Simulation summary

Q: What does WC give for Al1 Ga1 Nb6 in Pm-3 (remark: doubtful: it includes the strain energy of another functional's geometry)?
A: The energy of mixing from Nb3Ga and Nb3Al in the Pm-3n structure is -3.133 meV/atom.